Calculated properties

MoB4 (#71) was studied in GGA-PBEsol, where its longest center-to-vertex distance in the B coordination polyhedron equals 1.936 Å.
FeCo2NiB2 (#8) ((010) plane strained biaxially by +1%) was studied in GGA-PBEsol, where its longest center-to-vertex distance in the B coordination polyhedron equals 2.150 Å and its (010) out-of-plane strain equals -1.049 %.